Q: What does r2SCAN+D4 give for a neutral Zn interstitial in Cd2Zn4S3Se3 (space group P3m1) (48-atom cell) (remark: doubtful)?
A: The M_tot per cell is 0.222 μ_B and the highest spin moment of any atom is 0.068 μ_B.